Simulation summary

Within DFT (PBEsol), Li2BaCaH6 (Fm-3m) (remark: doubtful: the cell and its end members may not have kept one structure) is found to have an energy of mixing from LiBaH3 and LiCaH3 in the Pm-3m structure of 24.07 meV/atom.